With transition-state theory on rev-vdW-DF2//r²SCAN+rVV10, we obtain for the reaction Ru(EtCp)2 → Ru(EtCp)* + EtCp* (Ru(EtCp)2 = bis(ethylcyclopentadienyl)ruthenium) at a full inhibitor layer of imidazole (bound by imidazole → C3H3N2* + ½ H2; 6.1 per nm²), less one molecule per cell, on pristine Cu(111) (1.48 nm² periodic slab, gas held at 10 Pa) (remark: not checked against measurements; a surface atom is drawn up, over an unknown barrier; from a constrained structure, not a true saddle; its electronic state is in doubt; the final products' energy is unknown; with estimated vibrations) a log10 of the site-normalized net reaction rate in s⁻¹ at 150 °C, with competing channels neglected of -45.6, a log10 of the site-normalized net reaction rate in s⁻¹ at 250 °C, with competing channels neglected of -37.0 and a log10 of the site-normalized net reaction rate in s⁻¹ at 350 °C, with competing channels neglected of -31.1.